1. Ti3SiC2 (titanium silicocarbide) (P63/mmc), H at a vacancy trap on the Si sublattice, H at a site neighboring 3 Ti: r²SCAN (remark: not checked against measurements) Eb of interstitial H to the vacancy (no ZPE, Eb > 0 for attraction) 1.23 eV, Eb of interstitial H to the vacancy (with ZPE, Eb > 0 for attraction) 1.15 eV